DFT results

compound  symmetry  case  functional  computed smallest direct gap [eV]
GaAlMg₃Se₆  R3m  +3% [11̄00] uniaxial strain, lateral dimensions fixed  HSE06+D3(BJ)  0.467
Y₂O₂Te  I4/mmm  (110) in-plane biaxial strain of +1.6%, no out-of-plane cell relaxation  B3PW91  3.442